DFT results

Y<sub>2</sub>Pt<sub>3</sub>AuAl<sub>4</sub> (P-4m2)
functional: v2-sregTM
D(E) averaged from about 0.4 eV below to about 0.4 eV above E<sub>F</sub>: 0.589 states/eV per atom

Y<sub>3</sub>Pd<sub>2</sub> (R-3), Hf<sub>Y</sub> (10-fold site), 1/18 substitution
functional: r2SCAN+SOC
D(E) averaged from about 0.4 eV below to about 0.4 eV above E<sub>F</sub>: 0.947 states/eV per atom

W2GeSi3 (Immm)
functional: MGGAC
D(E) averaged from about 0.4 eV below to about 0.4 eV above E<sub>F</sub>: 0.118 states/eV per atom

Ti4TaAl5 (P4/mmm), Ga substituting for Al (site 2 of 3), 1 in 20
functional: r2SCAN-L
D(E) averaged from about 0.4 eV below to about 0.4 eV above E<sub>F</sub>: 0.776 states/eV per atom